r²SCAN run on Se [Pm-3m, cubic] finished: unit cell dimension a = 2.814 Å, D_calc = 5.884 g/cm^3, ⟨d_NN⟩ = 2.814 Å, mean Se–neighbor distance (6 nearest neighbors) = 2.814 Å [experiment: a = 2.97 Å (α'-Se cubic); Se (hexagonal, P3121): density 4.8 g/cm³ (300 K)]
HSE12s run on In2Ge2O7 [Fd-3m, cubic], point defect Re_Ge, site fraction 1/8 (remark: doubtful) finished: computed largest eigenvalue gap in the neighborhood of the Fermi level = 1.722 eV [experiment: undoped In2Ge2O7 (C2/m): band gap 4.43 eV]
rVV10 run on Y2O2BrI [P4mm, tetragonal] (remark: doubtful) finished: reciprocal of the direction-averaged inverse hole effective mass = 0.730 m_0
r2SCAN+D3(BJ)-ATM run on Y3PtIn3Sn2(10-10) surface [P-62m, hexagonal], t_film = 19.5 Å finished: vacuum work function = 3.42 eV
GGA-PBEsol run on HfTi4C5 [I4/m, tetragonal], point defect Sc_Ti, site fraction 1/12 finished: DOS within ~0.4 eV of E_F = 0.174 states/eV per atom
HSE06@PBE run on Ge3SSeTe [Cm] finished: computed largest eigenvalue gap in the neighborhood of the Fermi level = 0.583 eV, computed energy gap between occupied and unoccupied states = 0.583 eV
SOGGA run on Ti4N [Cmmm, orthorhombic] finished: DOS within ~0.4 eV of E_F = 0.909 states/eV per atom
HSE run on WPd4 [I4/m] (remark: doubtful: it includes the strain energy of another functional's geometry) finished: formation energy per atom = -0.14 eV per atom